Q: What does r2SCAN on r2SCAN+rVV10 geometries give for the reaction Zn-O + NH3 → Zn-NH2 + H-O of one molecule with one Zn-O bond in ZnSnO₃ in non-crystalline form (one 2.01 Å bond, chosen for its low-lying saddle point, between the attacked Zn (bonded to 4 O) and the leaving O (bonded to 2 Sn and 1 Zn, at 98° and 132° to the bond)) (remark: the same calculation in r2SCAN+rVV10 missed its lab check on reaction energies; a learned potential made the glass; other bonds change too; the search is unsure in glasses with a metal; the energy may include a settling of the glass)?
A: The E(product) − E(empty glass) − E(free molecule) is 0.86 eV.

Task: estimate the optB88-vdW//rev-vdW-DF2 result for the reaction Zr(CH3O)(MeCp)2(CH3)* → Zr(CH3O)(MeCp)2* + CH3* on Al-terminated D023-ZrAl3(110) (remark: this method puts whole depositions too far uphill).
Answer: reaction energy for separately adsorbed reactants and products -0.71 eV

Q: What does rev-vdW-DF2//r2SCAN+rVV10 give for the etch step (*N)(*O)2Si(NH2) + HCl(g) → (*O)2SiCl(NH2) + *NH (HCl breaking the Si-N back bond) on amorphous Si₂N₂O surface with 1.7 NH₂/nm², 3.4 OH/nm² and 3.4 NH/nm² (Si site, starting coordination 2 O (1.63, 1.64 Å) + 2 N (1.71, 1.72 Å), rupture of the 1.72 Å bond, lateral cell area 1.18 nm²) (remark: not checked against measurements; its edge-sharing tetrahedra may be unusually reactive; one patch of a glass that a learned potential made; one site of one small amorphous model; the surface is metastable, as it has a lower form)?
A: The relative energy of the product (separated reactants = 0) is 0.14 eV.

Task: estimate the optB88-vdW//rev-vdW-DF2 result for the decomposition of surface-bound CH₃C(CH₂)OH to surface-bound CH₃C(CH₂)O and hydrogen adatom on Pt(111) (remark: not checked against measurements).
Answer: reaction energy for separately adsorbed reactants and products 0.16 eV

Q: What does RPBE//rev-vdW-DF2 give for surface decomposition of C₂H₅* to CH₃CH* + H* on the Al termination of NiAl(100) (remark: not checked against measurements)?
A: The reaction energy for separately adsorbed reactants and products is -0.05 eV.

Q: What does optB88-vdW//rev-vdW-DF2 give for the reaction Ru(hfac)2(CO)2* + O* → Ru(hfac)2(CO)* + CO2* on Ru(0001) (hfac: hexafluoroacetylacetonate) (remark: this method puts whole depositions too far uphill)?
A: The reaction energy for separately adsorbed reactants and products is 0.00 eV.

Q: What does RPBE//rev-vdW-DF2 give for the reaction SiH3CH3* → CH3* + SiH3* on Ni/Si-terminated NiSi(010) (axes b < a < c) (remark: not checked against measurements; a pose with a barely broken bond is lower)?
A: The reaction energy for separately adsorbed reactants and products is -0.38 eV.

Task: estimate the optB88-vdW//rev-vdW-DF2 result for the reaction Si2Cl6* → 2 SiCl3* on Mo/Si-terminated tetragonal MoSi2(110) (remark: not checked against measurements).
Answer: reaction energy for separately adsorbed reactants and products -1.05 eV

Q: What does r2SCAN+rVV10//rev-vdW-DF2 give for the dissociation of adsorbed HfNF₃ into adsorbed HfF₃ and N on Hf/N-terminated HfN(100) (remark: this method puts whole depositions too far uphill)?
A: The reaction energy for separately adsorbed reactants and products is 2.71 eV.

Q: What does r2SCAN+rVV10//rev-vdW-DF2 give for the decomposition of surface-bound CHCHCHCHCCH₂C to surface-bound CHCCHCHCCH₂C and hydrogen adatom on Ir(100) (remark: not checked against measurements)?
A: The reaction energy for separately adsorbed reactants and products is -0.70 eV.

Task: estimate the RPBE//rev-vdW-DF2 result for the reaction Al(N(CH3)2)2(Me-amd)* → Al(N(CH3)2)(Me-amd)* + N(CH3)2* on Al/Cu-terminated η2-CuAl(001) (axes b < c < a) (Me-amd: N,N'-dimethylacetamidinate) (remark: this method puts whole depositions too far uphill).
Answer: reaction energy for separately adsorbed reactants and products -0.03 eV

Q: What does optB88-vdW//rev-vdW-DF2 give for the reaction SiI2N(C(CH3)(NCH(CH3)2))(CH(CH3)2)* → SiIN(C(CH3)(NCH(CH3)2))(CH(CH3)2)* + I* on Co/Si-terminated CoSi2(110) (remark: not checked against measurements)?
A: The reaction energy for separately adsorbed reactants and products is -0.18 eV.

Task: estimate the rev-vdW-DF2//r2SCAN+rVV10 result for the ligand transfer F* + SiCl4 → Cl* + SiFCl3, which hands Cl to a top Al atom (originally bonded to 3 O and 3 F; already with 2 Cl in place of as many F) on fluorinated α-Al2O3(0001), with 15.3 F per nm² (1.37 nm² cell) (remark: not checked against measurements; a state may be metastable).
Answer: overall reaction energy for the lowest-energy surface structure found, separated reactants to separated products 0.87 eV

Task: estimate the HSE06-D3(BJ)//r2SCAN+rVV10 with a ωB97M-V cluster correction result for the reaction Zn-O-H* + LaCp3 → Zn-O-La(C5H5)2* + CpH (next cycle's ligand exchange; following O-H* + ZnMe2 → O-ZnMe* + CH4 and then O-ZnMe* + H2O → O-Zn(OH)* + CH4; the grafted Zn is bonded to one O and one OH of the surface) on α-cristobalite SiO₂(101) slab with 4.9 single Si–OH groups per square nanometer of surface (1.63 nm² supercell) (remark: not checked against measurements; other bonds change too).
Answer: E(separated products) − E(separated reactants) -1.18 eV, reaction energy from isolated reactants to adsorbed products (before desorption) -1.94 eV and energy change on desorption of the product molecule (adsorbed → gas) 0.76 eV

Q: What does r2SCAN on r2SCAN+rVV10 geometries give for the reaction Ge-O + NH3 → Ge-NH2 + H-O of one molecule with one Ge-O bond in amorphous GeO2 (at one 1.76 Å bond picked as typical, with the attacked Ge bonded to O at 1.76, O at 1.76, O at 1.76 and O at 1.77 Å, and the leaving O to 2 Ge at an angle of 126° to the bond) (remark: the same calculation in r2SCAN+rVV10 missed its lab check on reaction energies; a learned potential made the glass; other bonds change too; includes a lasting rearrangement of the glass)?
A: The E(product) − E(empty glass) − E(free molecule) is 0.09 eV.

Q: What does rev-vdW-DF2//r2SCAN+rVV10 give for the etch step (*Ge)2GeBr2 + Cl(g) → (*Ge)GeBr2Cl + *Ge• (Cl• breaking the Ge-Ge back bond; once the site has reacted with 1 Br2) on Ge(111), with one Br on each top Ge atom (1.25 nm² cell) (remark: not checked against measurements; an adsorbed atom starts beneath the surface; includes the strain of a crowded layer; its electronic state is in doubt; other bonds change too; without the halogen atom's spin-orbit coupling)?
A: The energy of reaction, separated reactants to product is -4.81 eV.

Task: estimate the optB88-vdW//rev-vdW-DF2 result for the surface dissociation step CHCC* + * → CCC* + H* on Al/Ru-terminated RuAl(110) (remark: not checked against measurements).
Answer: reaction energy for separately adsorbed reactants and products 0.23 eV

Task: estimate the RPBE//rev-vdW-DF2 result for the reaction HCO* → CH* + O* on Rh(100) (remark: not checked against measurements).
Answer: reaction energy for separately adsorbed reactants and products -0.12 eV

Task: estimate the optB88-vdW//rev-vdW-DF2 result for the reaction Hf(CH3O)(MeCp)2(CH3)* → Hf(CH3O)(MeCp)2(CH2)* + H* on Si-terminated HfSi(210) (axes b < c < a) (remark: this method puts whole depositions too far uphill).
Answer: reaction energy for separately adsorbed reactants and products -0.25 eV

Task: estimate the optB88-vdW//rev-vdW-DF2 result for the reaction Si₂H₆* + Cl* -> SiH₃SiH₂* + HCl* on silicon-terminated TaSi₂(101̄2) precovered with 9.2 Cl/nm² (surface cell area 1.53 nm²) (remark: not checked against measurements; the surface itself rearranges; the layer rearranges into a lower form than its reference; it may split as it lands; the layer rearranges into a higher form than its reference, and a lower one may exist; an adsorbed state may be short-lived; the layer has a lower arrangement that the search missed; may include a further rebuilding of the surface; the layer is metastable).
Answer: reaction energy for separately adsorbed reactants and products 0.86 eV

Task: estimate the rev-vdW-DF2 result for the splitting of surface-bound N₂H₄ into 2 surface-bound NH₂ fragments on molybdenum(321) with a pre-existing chlorine coverage of 7.2 atoms per nm² (surface cell area 1.11 nm²) (remark: not checked against measurements).
Answer: reaction energy for separately adsorbed reactants and products -2.67 eV

Task: estimate the r2SCAN on r2SCAN+rVV10 geometries result for the reaction C=C + NH3 → C(NH2)-CH of one molecule with one C=C bond in amorphous carbon hydrogenated to 36 at.% H (model composition C₉₆H₅₄) (chosen C=C bond of 1.32 Å (attacked C: 3 C neighbours, other C: 3 C neighbours at 116° and 126° to the bond)) (remark: the same calculation in r2SCAN+rVV10 missed its lab check on reaction energies; the glass is a bond-switching model).
Answer: E(product) − E(empty glass) − E(free molecule) 1.56 eV

Q: What does HSE06-D3(BJ)//r2SCAN+rVV10 give for the reaction Cl(g) + H* → HCl(g) (abstraction by a radical) at a surface Sn atom next to Ge on H-covered Ge(001)-2×1 (2.56 nm² surface cell) (remark: not checked against measurements)?
A: The energy of reaction between isolated reactants and isolated products is -1.74 eV, the reaction energy from separated reactants to adsorbed products, before desorption is -1.98 eV and the energy needed to release the adsorbed product into the gas phase is 0.24 eV.

Task: estimate the rev-vdW-DF2//r2SCAN+rVV10 result for the etch step (*Ge)SiCl3 + H(g) → *Ge• + SiHCl3(g) (H• breaking the last Si-Ge back bond, from the Si side; once the site has reacted with 2 Cl2) on dimerized Si₀.₅Ge₀.₅(100)-(2×1) with all dimer atoms singly capped by chlorine (at a site with one Si that starts bonded to Cl at 2.07, Cl at 2.07, Cl at 2.08, Cl at 2.69 and Ge at 2.55 Å, whose 2.55 Å bond breaks, 1.22 nm² cell) (remark: not checked against measurements; includes the strain of a crowded layer; may include the relief of strain in an etched pit; one random arrangement of the alloy; other bonds change too).
Answer: E(separated products) − E(separated reactants) -3.49 eV